Calculated properties

Calculations on IrPSe [Pca21] with HSE06+D3 yield a V/N of 16 Å^3/atom.
Calculations on Ba2CaGaTe4I [Cmc21] with HSE06, on r2SCAN's cells yield a derivative of the HSE06 energy gap with respect to ln V of 0.70 eV and a HSE06 gap pressure coefficient ∂Eg/∂p of -27.3 meV per GPa.
With r2SCAN+rVV10, we obtain for rhombohedral CrI6Mo [R3, #146] a magnetic moment of 0.8 μB per atom.
Calculations on rhombohedral BaRh2Zn [R-3m, #166] (compare: structure) with PBE against the same structure yield an energy with respect to the lower-energy polymorph reported for the trial (PBE) of 27 meV/atom.